Simulation summary

formula  symmetry  method  result
C2H3KS3  P21/c  r²SCAN+rVV10  shortest C–H distance 1.09 Å; shortest C–S distance 1.68 Å; shortest K–S distance 3.23 Å
Cu6Zn5Si  Cmmm  r²SCAN  shortest Cu–Si distance 2.47 Å; shortest Cu–Zn distance 2.48 Å